First-principles data

K2HfF4BrCl (Cm, no. 8), at 6 GPa | HSE06 hybrid DFT | calculated direct gap E_g,dir 6.432 eV